Computed values

compound  symmetry  system  functional  result
orthorhombic beryllium silicon nitride  -  +1.5% biaxial strain in the (001) plane, other dimensions held  HSE06  m_e* 0.46 m_e
chalcopyrite cadmium silicon diarsenide  No. 122  at 4 GPa  PBEsol  cell volume per atom 22.5 Å^3/atom